crystal  symmetry  case  theory  remark  result
monoclinic CuAuF6  P2_1/c, monoclinic  -  SevenNet-0 (machine-learned potential)  -  minimum optical phonon frequency ω_min at the Γ point (imaginary modes negative) 42.01 cm^-1
tetragonal Au2Nb3  I4/mmm, tetragonal  Ru_Au, 1 in every 10 substituted  rMS-RPBEl  doubtful: it includes the strain energy of another functional's geometry  energy of substitution 0.62 eV
Nb3Ru  Immm  -  hybrid DFT (HSE06)  -  calculated band gap E_g 0.00 eV
La4YGa5  P4/mmm  (101) surface, 7.2 Å film  DFT (r2SCAN)  -  ⟨d_NN⟩ 2.955 Å; z_max − z_min of the slab's atomic positions 5.862 Å; minimum nearest-neighbour distance 2.681 Å
tetragonal In2ZnLaMg  I-4m2, tetragonal  -  r²SCAN+rVV10  -  average volume per atom 24.4 A^3/atom
Ga6AlP3As4  Imm2  neutral Al-on-P antisite (site 3 of 3), 28-atom cell  DFT (LDA)  doubtful  total magnetization of the cell 0.217 Bohr magnetons; maximum spin magnetic moment on a single atom 0.078 Bohr magnetons
(100)-oriented monoclinic InZr2 surface  C2/m, monoclinic  11.5 Å thick  v2-sregTM  -  density of states within about 0.2 eV of the Fermi energy 0.930 states/eV per atom
YAl3O6  C2/c  (100) surface, 9.6 Å film  DFT (r2SCAN)  -  surface energy 2.12 J m⁻²
Pd2Te3  P-3m1  (10-10) surface, 14.2 Å film  MACE-MPA-0 (machine-learned potential)  -  surface energy 0.33 J m⁻²
monoclinic ordered Ga1.5Al0.5Se0.5Te2.5  Cm, monoclinic  N_Se, 1 in every 5 substituted  MACE-MPA-0 (machine-learned potential)  -  energy of substitution 2.87 eV
RuInO4  -  (001) film, about 8 Å thick (on the ordered crystal's own axes), with Se for the outermost O  DFT (PBEsol)  -  density of states within about 0.2 eV of the Fermi energy 0.452 states/eV per atom
tetragonal PbIn2F4  I4/mmm, tetragonal  2D sheet, 2 layers thick  DFT (r2SCAN)  -  VBM depth below vacuum 4.77 eV